First-principles data

According to DFT (PBEsol), a neutral vacancy on the silicon sublattice in Zr6MnSi2 (No. 157) (supercell of 27 atoms) has a DOS near EF (about ±0.4 eV) of 1.058 states/eV per atom.
According to hybrid DFT (HSE06), a (11-20) slab of VNbCSn (No. 187) (7.9 Å slab) has a DOS near EF (about ±0.2 eV) of 0.471 states/eV per atom.